Within r²SCAN, Ti10BSb6 (space group P-31m) is found to have an ε_1 at 633 nm of 3.6 and an ε_2 at 633 nm of 18.
Within r²SCAN, IrNiY6 (space group Pmc2_1) is found to have a density of states at the Fermi level with spin-orbit coupling of 1.05 per eV per atom and an E_coh (SOC) of 4.82 eV per atom.
Within r²SCAN+SOC, ScHgCsSe3 (space group Cmcm) is found to have an electronic band gap at the r2SCAN+SOC level of 1.69 eV.
Within r²SCAN, Zn4Ba (space group I4/mmm) is found to have a d_NN(Zn–Zn) of 2.58 Å and a minimum barium–zinc bond distance d_min of 3.49 Å.